Calculated properties

We ran r²SCAN on Y2Si (space group Cmcm) and found that its real part of the dielectric constant at a wavelength of 633 nm is 7.9 and its imaginary dielectric function ε2(633 nm) is 19.

We ran r²SCAN on tetragonal Sc2RuInC (space group No. 123) and found that its real part of the dielectric constant at a wavelength of 633 nm is -0.27 and its imaginary dielectric function ε2(633 nm) is 18.